Simulation summary

Task: estimate the HSE06 hybrid DFT result for the C–C complex (C_N–C_N) in hexagonal boron nitride (remark: shallow levels aren't counted).
Answer: maximum stable charge 1 e and most negative stable charge state -2 e

Task: estimate the r2SCAN meta-GGA result for a (112)-oriented Ta2AuAl surface (I4/mmm) (terminated by Ta2AuAl over Ta2AuAl).
Answer: WF 4.6 eV

Q: What does r²SCAN with HSE06 band edges give for O-site Cl in cation-ordered rock salt lithium orthoniobate (on the 24g position, fractional coordinates 0.12, 0.12, 0.64)?
A: The N_unpaired (q = +1) is 0.00, the N_unpaired (q = 0) is 1 and the N_unpaired (q = -1) is 0.00.

Q: What does r2SCAN meta-GGA give for the (100) surface of BaH2TeO2F4 (Pmn21) (ending in H over OF)?
A: The surface energy σ is 0.2 J/m².

Task: estimate the r2SCAN meta-GGA result for a (001)-oriented LaPt surface (Cmcm) (terminated by half a layer of LaPt over LaPt).
Answer: WF 2.8 eV

Q: What does r²SCAN with HSE06 band edges give for B on Si's site in LiAlSi2O6 (C2/c) (remark: further charges may be stable)?
A: The 0–0 transition energy for electron capture starting from charge state 0 is 5.77 eV, the Franck-Condon shift d_FC for capture of an electron by a center of charge 0 is 1.65 eV, the mean energy of the phonons coupled to electron capture by a center of charge 0 is 89 meV, the Huang–Rhys factor (lower bound) for electron capture in the 0 charge state is 18.6, the classical barrier height E_b for radiationless electron capture at defect charge 0 is 2.57 eV and the peak emission energy E_em for electron capture at charge 0 (if radiative) is 4.12 eV.

Task: estimate the r2SCAN meta-GGA result for the (001) surface of TbPd2Si2 (I4/mmm) (ending in half a plane of Tb over Si).
Answer: perpendicular relaxation of the outermost terbium atoms away from the slab's central plane -0.34 Å

Task: estimate the r²SCAN with HSE06 band edges result for Sn-site Sb in stannite-type copper cadmium tin selenide.
Answer: N_unpaired (q = +1) 0.00 and N_unpaired (q = 0) 1